Computed values

reaction Al(dmap)I* → AlI* + dmap* on Al/Cu-terminated η2-CuAl(001) (axes b < c < a), dmap: 1-dimethylamino-2-propoxide by optB88-vdW//rev-vdW-DF2 (remark: this method puts whole depositions too far uphill) -> reaction energy with each species adsorbed separately 0.45 eV